DFT results

crystal  space group  method  result
antifluorite Li2Se  Fm-3m  r2SCAN + SOC  depth of the split-off band below the valence-band maximum 0.38 eV; spin-splitting energy ΔE (VB) 0.00 meV; linear spin-splitting coefficient for holes 0.00 eV Å; spin-splitting energy ΔE (CB) 0.00 meV; linear spin-splitting coefficient of the conduction band 0.00 eV Å
MgPd2Ga2  P4/mbm  r²SCAN  Pd 4d contribution to N(E_F) in states per eV per Pd atom 0.15; Ga 4s contribution to N(E_F) in states per eV per Ga atom 0.069; Ga 4p contribution to N(E_F) in states per eV per Ga atom 0.28
Ba6PdAg2Au  P21/c  r²SCAN  g(E_F) 0.66 per eV per atom
Cr2 In1 Na3 O6  C2/m  r2SCAN+U  conduction-band effective mass 2.30 m0